DFT results

iron gallium silicide Fe₆GaSi [No. 123]; PBEsol+DMFT at 600 K with a fixed double counting, paramagnetic; PM-state E_gap (DMFT) 0.0 eV; largest equal-time local moment ⟨m_z²⟩^(1/2) from dynamical mean-field theory (DMFT) 2.63 μB; largest dynamically screened local magnetic moment along a single axis in the paramagnetic phase (DMFT) 2.35 μB
Fe5Ga2Si [C2/m], double counting: fixed, bands: r2scan, kelvin: 600; r2SCAN+DMFT at 600 K with a fixed double counting, paramagnetic; PM-state E_gap (DMFT) 0.0 eV; largest dynamically screened local magnetic moment along a single axis in the paramagnetic phase (DMFT) 2.08 μB; largest equal-time local moment ⟨m_z²⟩^(1/2) from dynamical mean-field theory (DMFT) 2.47 μB
iron aluminum boride Fe₂₁Al₂B₆ [No. 225]; PBEsol+DMFT at 600 K with a fixed double counting, paramagnetic; PM-state E_gap (DMFT) 0.0 eV; largest equal-time local moment ⟨m_z²⟩^(1/2) from dynamical mean-field theory (DMFT) 2.56 μB; largest dynamically screened local magnetic moment along a single axis in the paramagnetic phase (DMFT) 2.20 μB
Fe₂Pr₂Si₂C [No. 12]; r2SCAN+DMFT at 600 K with a fixed double counting, paramagnetic (remark: 4f levels left out; 4f moments left out); PM-state E_gap (DMFT) 0.0 eV; DMFT mass enhancement 1.18; Sommerfeld coefficient γ per formula unit from DMFT 7.7 mJ/(mol K²); largest equal-time local moment ⟨m_z²⟩^(1/2) from dynamical mean-field theory (DMFT) 1.72 μB; largest dynamically screened local magnetic moment along a single axis in the paramagnetic phase (DMFT) 0.15 μB
titanium germanide Ti₆Ge₅ [No. 72]; PBEsol+DMFT at 600 K with a fixed double counting, paramagnetic; PM-state E_gap (DMFT) 0.0 eV; DMFT mass enhancement 1.22; Sommerfeld coefficient γ per formula unit from DMFT 31.9 mJ/(mol K²); largest equal-time local moment ⟨m_z²⟩^(1/2) from dynamical mean-field theory (DMFT) 1.64 μB; largest dynamically screened local magnetic moment along a single axis in the paramagnetic phase (DMFT) 0.19 μB
ReCoBe intermetallic [No. 74]; r2SCAN+DMFT at 600 K with a fixed double counting, paramagnetic; PM-state E_gap (DMFT) 0.0 eV; instantaneous local moment (DFT+DMFT) 1.364 μB
Mn₅GeB₂ [No. 140]; r2SCAN+DMFT at 600 K with a fixed double counting, paramagnetic; PM-state E_gap (DMFT) 0.0 eV; long-lived local magnetic moment (DMFT) 1.58 μB
MAX-phase GaTi₂N; PBEsol+DMFT at 600 K with a fixed double counting, paramagnetic; PM-state E_gap (DMFT) 0.0 eV; DMFT mass enhancement 1.17; Sommerfeld coefficient γ per formula unit from DMFT 5.0 mJ/(mol K²); instantaneous local moment (DFT+DMFT) 1.547 μB; long-lived local magnetic moment (DMFT) 0.10 μB
YMn₄Al₈ intermetallic [No. 139]; r2SCAN+DMFT at 600 K with a fixed double counting, paramagnetic; PM-state E_gap (DMFT) 0.0 eV; largest equal-time local moment ⟨m_z²⟩^(1/2) from dynamical mean-field theory (DMFT) 2.21 μB
nickel hafnium nitride NiHf₂N₂ [No. 139], double counting: fixed, bands: pbesol, kelvin: 600; PBEsol+DMFT at 600 K with a fixed double counting, paramagnetic; PM-state E_gap (DMFT) 0.0 eV; DMFT mass enhancement 1.18; Sommerfeld coefficient γ per formula unit from DMFT 4.8 mJ/(mol K²); largest dynamically screened local magnetic moment along a single axis in the paramagnetic phase (DMFT) 0.11 μB; largest equal-time local moment ⟨m_z²⟩^(1/2) from dynamical mean-field theory (DMFT) 1.061 μB
Co₂SrGeN [No. 63]; r2SCAN+DMFT at 600 K with a fixed double counting, paramagnetic; PM-state E_gap (DMFT) 0.0 eV; DMFT mass enhancement 1.40; Sommerfeld coefficient γ per formula unit from DMFT 7.6 mJ/(mol K²); largest equal-time local moment ⟨m_z²⟩^(1/2) from dynamical mean-field theory (DMFT) 1.48 μB; largest dynamically screened local magnetic moment along a single axis in the paramagnetic phase (DMFT) 0.19 μB
L10 IrMn [No. 123]; r2SCAN+DMFT at 600 K with a fixed double counting, paramagnetic; PM-state E_gap (DMFT) 0.0 eV; largest equal-time local moment ⟨m_z²⟩^(1/2) from dynamical mean-field theory (DMFT) 2.92 μB; largest dynamically screened local magnetic moment along a single axis in the paramagnetic phase (DMFT) 2.34 μB
titanium niobium carbide TiNb₂C₂ [No. 166], double counting: fixed, bands: r2scan, kelvin: 600; r2SCAN+DMFT at 600 K with a fixed double counting, paramagnetic; PM-state E_gap (DMFT) 0.0 eV; DMFT mass enhancement 1.07; Sommerfeld coefficient γ per formula unit from DMFT 3.3 mJ/(mol K²); long-lived local magnetic moment (DMFT) 0.04 μB; instantaneous local moment (DFT+DMFT) 1.658 μB
fct iron platinum; r2SCAN+DMFT at 600 K with a fixed double counting, paramagnetic; PM-state E_gap (DMFT) 0.0 eV
CoZnGa intermetallic [No. 129], j: 0.2, double counting: fixed, bands: pbesol, kelvin: 600; PBEsol+DMFT at 600 K with J = 0.2 eV and a fixed double counting, paramagnetic; PM-state E_gap (DMFT) 0.0 eV; DMFT mass enhancement 1.53; Sommerfeld coefficient γ per formula unit from DMFT 12.5 mJ/(mol K²); largest dynamically screened local magnetic moment along a single axis in the paramagnetic phase (DMFT) 0.24 μB; largest equal-time local moment ⟨m_z²⟩^(1/2) from dynamical mean-field theory (DMFT) 1.27 μB
Mn₃Fe intermetallic [No. 47]; PBEsol+DMFT at 600 K with a fixed double counting, paramagnetic; PM-state E_gap (DMFT) 0.0 eV; largest equal-time local moment ⟨m_z²⟩^(1/2) from dynamical mean-field theory (DMFT) 3.40 μB; long-lived local magnetic moment (DMFT) 3.11 μB
manganese cobalt boride Mn₃CoB₄ [No. 6], j: 0.38, double counting: fixed, bands: pbesol, kelvin: 600; PBEsol+DMFT at 600 K with J = 0.38 eV and a fixed double counting, paramagnetic; PM-state E_gap (DMFT) 0.0 eV; DMFT mass enhancement 1.53; Sommerfeld coefficient γ per formula unit from DMFT 34.7 mJ/(mol K²); largest dynamically screened local magnetic moment along a single axis in the paramagnetic phase (DMFT) 0.56 μB; largest equal-time local moment ⟨m_z²⟩^(1/2) from dynamical mean-field theory (DMFT) 1.82 μB
PrCo₂In intermetallic [No. 51], double counting: fixed, bands: pbesol, kelvin: 600; PBEsol+DMFT at 600 K with a fixed double counting, paramagnetic (remark: 4f levels left out; 4f moments left out); PM-state E_gap (DMFT) 0.0 eV; DMFT mass enhancement 1.88; Sommerfeld coefficient γ per formula unit from DMFT 34.2 mJ/(mol K²); largest dynamically screened local magnetic moment along a single axis in the paramagnetic phase (DMFT) 0.68 μB; largest equal-time local moment ⟨m_z²⟩^(1/2) from dynamical mean-field theory (DMFT) 1.566 μB
MnFe₄ intermetallic [No. 69]; PBEsol+DMFT at 600 K with a fixed double counting, paramagnetic; PM-state E_gap (DMFT) 0.0 eV; largest equal-time local moment ⟨m_z²⟩^(1/2) from dynamical mean-field theory (DMFT) 3.16 μB; long-lived local magnetic moment (DMFT) 2.74 μB
Ti6Fe7Al16 [Fm-3m]; PBEsol+DMFT at 600 K with a fixed double counting, paramagnetic; PM-state E_gap (DMFT) 0.0 eV; DMFT mass enhancement 1.57; Sommerfeld coefficient γ per formula unit from DMFT 129.3 mJ/(mol K²); largest equal-time local moment ⟨m_z²⟩^(1/2) from dynamical mean-field theory (DMFT) 1.79 μB; long-lived local magnetic moment (DMFT) 0.62 μB
MnFe₄Ga intermetallic [No. 2]; r2SCAN+DMFT at 600 K with a fixed double counting, paramagnetic; PM-state E_gap (DMFT) 0.0 eV; largest equal-time local moment ⟨m_z²⟩^(1/2) from dynamical mean-field theory (DMFT) 3.09 μB; largest dynamically screened local magnetic moment along a single axis in the paramagnetic phase (DMFT) 2.62 μB
scandium titanium nitride ScTi₂N₃ [No. 164], double counting: fixed, bands: r2scan, kelvin: 600; r2SCAN+DMFT at 600 K with a fixed double counting, paramagnetic; PM-state E_gap (DMFT) 0.0 eV; DMFT mass enhancement 1.16; Sommerfeld coefficient γ per formula unit from DMFT 5.5 mJ/(mol K²); largest dynamically screened local magnetic moment along a single axis in the paramagnetic phase (DMFT) 0.07 μB; largest equal-time local moment ⟨m_z²⟩^(1/2) from dynamical mean-field theory (DMFT) 1.42 μB
ZrFe4Ge2 [Pnnm]; PBEsol+DMFT at 600 K with a fixed double counting, paramagnetic; PM-state E_gap (DMFT) 0.0 eV; DMFT mass enhancement 3.60; Sommerfeld coefficient γ per formula unit from DMFT 190.2 mJ/(mol K²); largest equal-time local moment ⟨m_z²⟩^(1/2) from dynamical mean-field theory (DMFT) 2.25 μB; largest dynamically screened local magnetic moment along a single axis in the paramagnetic phase (DMFT) 1.60 μB
strontium titanium oxide Sr₅Ti₅O₁₃ [No. 83], double counting: fixed, bands: r2scan, kelvin: 600; r2SCAN+DMFT at 600 K with a fixed double counting, paramagnetic; PM-state E_gap (DMFT) 0.0 eV; DMFT mass enhancement 1.39; Sommerfeld coefficient γ per formula unit from DMFT 45.2 mJ/(mol K²); largest dynamically screened local magnetic moment along a single axis in the paramagnetic phase (DMFT) 0.25 μB; largest equal-time local moment ⟨m_z²⟩^(1/2) from dynamical mean-field theory (DMFT) 1.309 μB